| Formula | Case | Theory | Remark | Result |
|---|---|---|---|---|
| transfer of one hydrogen atom from CH3OH* to the surface, leaving CH2OH*, on Ru(0001) initially covered with 1.3 EtCp groups/nm² | surface cell area 1.59 nm² | rev-vdW-DF2 | this method missed its lab check on clean surfaces' barriers | forward activation barrier from the adsorbed reactant 0.74 eV; reverse reaction barrier with respect to separately adsorbed products 0.98 eV |
| dissociation of adsorbed CH3CH into adsorbed CH2CH and H on Mo(110) | - | optB88-vdW//rev-vdW-DF2 | the same calculation in rev-vdW-DF2 missed its lab check | forward activation barrier from the adsorbed reactant 0.24 eV |